Crystal & Functional & Remark & Substitution energy (As taken from gaseous AsH3 minus 3/2 H2, Ru returned to solid Ru) [eV] \\
\hline
As-doped Ru(0001) (one substitutional dopant, site 4.2 Å below the surface) & BEEF-vdW on rescaled rev-vdW-DF2 geometries & the same calculation in rev-vdW-DF2 missed its lab check on pure metals & 0.06 \\